First-principles data

crystal	symmetry	theory	result
orthorhombic Ag5AuSn2	Pbam	r²SCAN	states at Fermi level with spin-orbit coupling 0.33 per eV per atom
tetragonal Li4Au2CdGe	P-4m2	r²SCAN	states at Fermi level with spin-orbit coupling 0.28 per eV per atom
tetragonal Ag2Au3	I4/mmm	r²SCAN	states at Fermi level with spin-orbit coupling 0.26 per eV per atom
hexagonal DyRhSn	P-62m	r²SCAN	states at Fermi level with spin-orbit coupling 0.58 per eV per atom
cubic Pu2TcH6	Fm-3m	r²SCAN	states at Fermi level with spin-orbit coupling 0.66 per eV per atom
monoclinic Ru2Rh5Pt5	C2/m	r²SCAN	states at Fermi level with spin-orbit coupling 1.28 per eV per atom; cohesive energy with spin-orbit coupling 5.36 eV/atom
IrPd3Al4	R3	r²SCAN	states at Fermi level with spin-orbit coupling 0.39 per eV per atom
cubic WCo3	Pm-3m	r²SCAN	states at Fermi level with spin-orbit coupling 0.33 per eV per atom; cohesive energy with spin-orbit coupling 5.22 eV/atom
Ba2LaAu	P4mm	r²SCAN	states at Fermi level with spin-orbit coupling 0.86 per eV per atom
tetragonal La5AuGa4	P4/mmm	r²SCAN	states at Fermi level with spin-orbit coupling 0.67 per eV per atom
tetragonal La4Cu5Sb8	P4mm	r²SCAN	states at Fermi level with spin-orbit coupling 0.20 per eV per atom
rhombohedral AcPuTe2	R-3m	r2SCAN+rVV10	states at Fermi level with spin-orbit coupling 0.89 per eV per atom
tetragonal Ba2ScPt7As3	I-4m2	r²SCAN	states at Fermi level with spin-orbit coupling 0.41 per eV per atom
ScTiSnC	P-3m1	r²SCAN	states at Fermi level with spin-orbit coupling 0.53 per eV per atom
Hf5Ge2Sb2	Cmce	r²SCAN	states at Fermi level with spin-orbit coupling 0.35 per eV per atom
rhombohedral Sc4NiIrCu2	R-3m	r²SCAN	states at Fermi level with spin-orbit coupling 0.57 per eV per atom; cohesive energy with spin-orbit coupling 4.90 eV/atom
tetragonal V4W4Mo3	I4/mmm	r²SCAN	states at Fermi level with spin-orbit coupling 0.55 per eV per atom
monoclinic Ca2YPtO6	P21/c	r²SCAN	states at Fermi level with spin-orbit coupling 0.61 per eV per atom; cohesive energy with spin-orbit coupling 5.55 eV/atom
monoclinic Ba4RhSn	C2/c	r²SCAN	states at Fermi level with spin-orbit coupling 0.38 per eV per atom
orthorhombic V2CoPt3	Cmmm	r²SCAN	states at Fermi level with spin-orbit coupling 0.73 per eV per atom; cohesive energy with spin-orbit coupling 5.36 eV/atom
tetragonal HfRu2Zn	P4/mmm	r²SCAN	states at Fermi level with spin-orbit coupling 0.85 per eV per atom; cohesive energy with spin-orbit coupling 5.33 eV/atom
cubic V6PdPt	Pm-3	r²SCAN	states at Fermi level with spin-orbit coupling 0.99 per eV per atom
NaAgMnTe3	P21/m	r2SCAN+rVV10	states at Fermi level with spin-orbit coupling 0.32 per eV per atom
orthorhombic TiWTc	Cmcm	r²SCAN	states at Fermi level with spin-orbit coupling 0.41 per eV per atom